## CdMg3O4 [Pm, monoclinic]
GGA-PBEsol results
ΔEf: -2.3 eV per atom

## Al2Ga4Se3S3, sheet
HSEsol results
calculated band gap: 2.9 eV

## hexagonal LiZnSb [P63mc], (10-10) surface, 15.5 Å film
PBE+D3(BJ) results
E_vac − E_VBM: 4.2 eV

## rutile WO2 [P42/mnm]
GGA-PBEsol results
remark: doubtful
N(E) within ~0.4 eV of EF: 0.292 states/eV per atom